Simulation summary

Within DFT-r2SCAN, Gd4Cu2O (I4/mmm) (remark: the magnetic order is undecided) is found to have a net magnetic moment μ of 0.00 μB/atom.